[DFT-PBEsol] Pb6Se5 in C2/m, (010) surface, 6.3 Å film: valence band maximum below the vacuum level = 4.80 eV
[mBEEF] hexagonal RhPdAs(10-10) slab in P-62m, 11.1 Å film: vacuum work function = 4.71 eV
[LAK] monoclinic Zn2Sn2SiGeO10 in C2 (remark: doubtful: it includes the strain energy of another functional's geometry): E_form = -2.11 eV/atom
[HSE03] tetragonal ordered Ga0.2Al0.8Sb(100) slab in I-4m2, 6.5 Å film: calculated smallest valence-to-conduction band gap at the same k-point = 0.852 eV; vs expt.: Ga0.2Al0.8Sb (alloy, F-43m): band gap 1.49 eV (300 K, cast ingot, p-type 8.6e17 to 2.8e18 cm-3, optical)
[hybrid DFT (HSE06)] trigonal K2Pb2Ge2O7(10-10) slab in P-3, 15.0 Å film: calculated smallest valence-to-conduction band gap at the same k-point = 3.814 eV
[hybrid DFT (HSE06)] rock-salt SnTe in Fm-3m, Fe substituting for Sn, 1 in 16 (remark: doubtful: the moment doesn't fit the electron count, so bands are partly filled on this k-mesh): calculated HOMO-LUMO gap = 0.000 eV, total spin moment per cell = 4.244 μ_B, largest single-site spin moment (m_max) = 3.511 μ_B
[PET-MAD-S 1.6 (machine-learned potential)] Pd5CuSe8 in I-4m2, neutral Pd vacancy (4-fold site), 28-atom cell, from the pure elements: formation energy = 0.67 eV
[hybrid DFT (HSE06)] orthorhombic cesium calcium bromide (CsCaBr3) in Cmcm, Tl_Cs, 1 in 6: calculated width of the largest electronic gap close to E_F = 5.470 eV, calculated HOMO-LUMO gap = 5.470 eV
[r2SCAN+rVV10] orthorhombic Cs2Li4AsSb in Pmm2, Zn_Li (next to 1 As, 3 Li and 2 Sb), 1 in 16: energy of substitution = 1.36 eV
[hybrid DFT (HSE06)] monoclinic SrBiBS4(001) slab in C2/m, 14.6 Å film (remark: doubtful: it includes the strain energy of another functional's geometry): E_surf = 0.05 J m⁻²
[vdW-DF3-opt2] rhombohedral ScHCl in R-3m: N(E) within ~0.4 eV of E_F = 0.255 states/eV per atom
[DFT (r2SCAN)] trigonal HgBiAs(11-20) slab in P3m1, 8.2 Å film: valence band maximum below the vacuum level = 4.63 eV
[DFT (r2SCAN)] Ba2CuZn in P63/mmc: unit cell dimension a = 4.508 Å, lattice parameter c = 17.16 Å
[hybrid DFT (HSE06)] orthorhombic CaZnHf2N4 in Cmcm, Li_Zn, 1 in 4 (remark: doubtful: it includes the strain energy of another functional's geometry): energy of substitution = 0.24 eV
[DFT (r2SCAN)] monoclinic Ca2Pt2GaSn3 in Cm: E_form = -0.79 eV/atom
[DFT (r2SCAN)] HfTi2Al2 in P4/mbm: E_form = -0.35 eV/atom
[DFT (r2SCAN)] CsNaTe in P4/nmm, (100) surface, 7.9 Å film: E_surf = 0.31 J m⁻²
[DFT (r2SCAN)] LiB6C in Amm2: bulk modulus = 204 GPa
[HSE03] tetragonal Sc4RuCo in I422: N(E) within ~0.4 eV of E_F = 0.772 states/eV per atom
[DFT-PBEsol] tetragonal NbAu2Zn3(110) slab in P4/mmm, 8.1 Å film: E_surf = 1.45 J m⁻²
[r2SCAN0] trigonal Pt5S4Se5Te in P3m1, neutral S_Pt (site 4 of 5), 45-atom cell (remark: doubtful): calculated width of the largest electronic gap close to E_F = 1.050 eV, calculated HOMO-LUMO gap = 1.050 eV
[DFT-PBEsol] Cu7AuIn in Imm2: calculated VBM–CBM gap = 0.00 eV
[hybrid DFT (HSE06)] In2BiTe in Cmcm, (001) surface, 12.3 Å film: calculated VBM–CBM gap = 0.27 eV
[DFT (r2SCAN)] tetragonal Hf4MnRh3(110) slab in P4/mmm, 4.5 Å film: N(E) within ~0.2 eV of E_F = 0.759 states/eV per atom, spin polarization around the Fermi energy = -21.94 %, largest single-site spin moment (m_max) = 3.416 μ_B